Computed values

Y2CF2 (11-20) [No. 164] (10.9-Å-thick slab) was studied in WC, where its ionization potential equals 2.7 eV.